| formula | system | functional | remark | (-1/-2) charge transition level above the VBM of 4H-SiC [eV] | ε(-1/-2) relative to the conduction band minimum of 4H-SiC, measured downward [eV] | ε(-1/-2) − E$_{VBM}$, a-SiO$_{2}$ [eV] | E$_{CBM}$(a-SiO$_{2}$) − ε(-1/-2) [eV] |
|---|---|---|---|---|---|---|---|
| near-interfacial interstitial C in a stack of nitrided SiO$_{2}$ on the polar faces of 4H-SiC | 5.4 Å into the 4H-SiC from interface 2, the C face, (000-1), of 4H-SiC against nitrided SiO2, bonded to 1 C + 2 Si at charge +2, bonded to 4 Si at charge -2 | HSE06 | one site in one model; the defect moves or rebonds away from this site; its depth differs with its charge; this method missed its lab check | 2.97 | 0.16 | 5.31 | 2.17 |